When a Si_{N}-V_{N} pair in beta-silicon nitride (charge +1, spin 1/2, on the N site with 3 Si at a mean 1.73 Å and the N site with 3 Si at a mean 1.74 Å, about C1 symmetry, nucleus: Si with 3 N at 1.73 Å, with the most spin) is calculated with HSE06 hybrid DFT (remark: the isotropic part lacks core polarization), the principal ²⁹Si hyperfine value (smallest in size) is -401 MHz, the principal ²⁹Si hyperfine value (middle in size) is -403 MHz and the principal ²⁹Si hyperfine value (largest in size) is -506 MHz.

We ran HSE06 hybrid DFT on a Sb_{Si}-Si_{i} pair in diamond cubic silicon [Fd-3m, no. 227] (charge 0, spin 1/2, about Cs symmetry, nucleus: Si with 4 Si at 2.30 to 2.36 Å, 3.69 Å from the atom with the most spin, mean of 2 alike) (remark: the isotropic part lacks core polarization) and found that its principal ²⁹Si hyperfine value (smallest in size) is -32.2 MHz, its principal ²⁹Si hyperfine value (middle in size) is -32.9 MHz and its principal ²⁹Si hyperfine value (largest in size) is -38.6 MHz.

We ran HSE06 hybrid DFT on the point defect Pt_{i} in low quartz (silica) (charge -1, spin 1/2, about C1 symmetry, nucleus: Si with 4 O at 1.66 to 1.86 Å and 1 Pt at 2.20 Å, 2.2 Å from the atom with the most spin) (remark: this charge is never the stable one; the isotropic part lacks core polarization) and found that its principal ²⁹Si hyperfine value (smallest in size) is -85.2 MHz, its principal ²⁹Si hyperfine value (middle in size) is -86.9 MHz and its principal ²⁹Si hyperfine value (largest in size) is -105 MHz.

When an As_{Si}-N_{C} pair in 4H-silicon carbide [P6_3mc, no. 186] (4H polytype, charge +1, spin 1/2, on the hexagonal site of C and the quasi-cubic site of Si, about Cs symmetry, nucleus: Si with 4 C at 1.88 Å, 3.03 Å from the atom with the most spin) is calculated with HSE06 hybrid DFT (remark: the isotropic part lacks core polarization), the principal ²⁹Si hyperfine value (smallest in size) is -16.5 MHz, the principal ²⁹Si hyperfine value (middle in size) is -17.3 MHz and the principal ²⁹Si hyperfine value (largest in size) is -22.6 MHz.